Computed values

B3LYP predicts that a neutral Se-on-Sn antisite defect (SeSn) in SnPb2SeTe2 (P3m1) (supercell of 24 atoms) has a net spin moment of the cell of 2 μB and a largest spin moment on one atom of 0.579 μB. GGA-PBEsol predicts that vanadium-site Fe (Fe_V) in V2UO6 (P-31m) (1/6 substitution) has a net spin moment of the cell of 13.51 μB and a largest spin moment on one atom of 3.328 μB. r²SCAN+rVV10 gives a neutral vacant Te site (Va_Te) (site 3 of 4) in VMo3Te8 (P-6m2) (supercell of 36 atoms) a net spin moment of the cell of 5.059 μB and a largest spin moment on one atom of 1.254 μB. r²SCAN+rVV10 gives neutral interstitial Li (Li_i) in MnTi2Ba3O9 (P-3m1) (supercell of 45 atoms) a net spin moment of the cell of 10 μB and a largest spin moment on one atom of 3.349 μB. GGA-PBEsol gives a neutral vacant Zn site (VZn) (site 4 of 4) in Zn4Hg3CdS8 (P3m1) (supercell of 48 atoms) (remark: doubtful: the moment doesn't fit the electron count, so bands are partly filled on this k-mesh) a net spin moment of the cell of 0.681 μB and a largest spin moment on one atom of 0.075 μB. GGA-PBEsol gives neutral interstitial Cu (Cu_i) in LiBH4 phase III (supercell of 48 atoms) (remark: doubtful) a net spin moment of the cell of 0.185 μB and a largest spin moment on one atom of 0.005 μB. GGA-PBEsol predicts that Ge-site vanadium in GeO2 (I4/m) (V doping level: 12.5%) has a net spin moment of the cell of 1 μB and a largest spin moment on one atom of 0.792 μB. r²SCAN+D3(BJ) gives S-site As (AsS) in Sn2ZrS6 (P-31m) (1/18 substitution) a net spin moment of the cell of 1 μB and a largest spin moment on one atom of 0.461 μB. r²SCAN gives Sn-site Sc (ScSn) in SnCa2O4 (Pbam) (1/4 substitution) a net spin moment of the cell of 1 μB and a largest spin moment on one atom of 0.263 μB. TM gives F substituting for O (site 6 of 6) in Sr2H3B5O11 (C2) (1 in 22) (remark: doubtful) a net spin moment of the cell of 0.003 μB and a largest spin moment on one atom of 0.000 μB. mBJ predicts that W-site Nb (NbW) in wolframite-type WMgO4 (P2/c) (1/4 substitution) has a net spin moment of the cell of 1 μB and a largest spin moment on one atom of 0.492 μB. r²SCAN+rVV10 predicts that the neutral In self-interstitial (In_i) in InNiRbCl6 (P312) (supercell of 27 atoms) has a net spin moment of the cell of 5 μB and a largest spin moment on one atom of 1.436 μB. GGA-PBEsol gives a neutral vacant Cs site (VCs) (site 2 of 2) in Cs2BrClF2 (I4mm) (supercell of 30 atoms) a net spin moment of the cell of 1 μB and a largest spin moment on one atom of 0.073 μB. r²SCAN gives a neutral Ti-on-K antisite (site 1 of 2) in K2TiWN4 (I-4) (40-atom cell) a net spin moment of the cell of 3 μB and a largest spin moment on one atom of 1.631 μB. r²SCAN predicts that Se substituting for V in InVO4 (Cmcm) (1 in 6) has a net spin moment of the cell of 1 μB and a largest spin moment on one atom of 0.250 μB. r²SCAN predicts that U2SiGeO7N (P1) (small pair separation) has a net spin moment of the cell of 5.999 μB and a largest spin moment on one atom of 1.745 μB. HSE predicts that Sr substituting for K in KYRuH6 (F-43m) (1 in 8) (remark: doubtful) has a net spin moment of the cell of 0.250 μB and a largest spin moment on one atom of 0.017 μB. r²SCAN gives Li-site Ni (NiLi) in NbLi3O4 (I-43m) (1/12 substitution) a net spin moment of the cell of 1 μB and a largest spin moment on one atom of 0.985 μB. GGA-PBEsol gives Zn-site Fe (FeZn) in wurtzite ZnSe (P6_3mc) (Fe doping level: 5.56%) a net spin moment of the cell of 4 μB and a largest spin moment on one atom of 3.190 μB. HSE predicts that Mo substituting for Al in WAlO4 (C2/m) (1 in 8) has a net spin moment of the cell of 3 μB and a largest spin moment on one atom of 1.816 μB. TASK gives Zr substituting for Mg in MgTe (F-43m) (1 in 16) a net spin moment of the cell of 1.99 μB and a largest spin moment on one atom of 1.345 μB. SCAN+rVV10 predicts that Bi-site Pb (PbBi) in BiLi2RbCl6 (R-3) (1/4 substitution) has a net spin moment of the cell of 1 μB and a largest spin moment on one atom of 0.251 μB. r²SCAN gives a neutral vacant N site (VN) (site 4 of 4) in Al3N2P (Cm) (supercell of 36 atoms) a net spin moment of the cell of 1 μB and a largest spin moment on one atom of 0.062 μB. BLYP predicts that In-site Pb (PbIn) (site 1 of 2) in In2Ag2SiSe6 (Cc) (1/8 substitution) (remark: doubtful: the moment doesn't fit the electron count, so bands are partly filled on this k-mesh) has a net spin moment of the cell of 0.873 μB and a largest spin moment on one atom of 0.191 μB.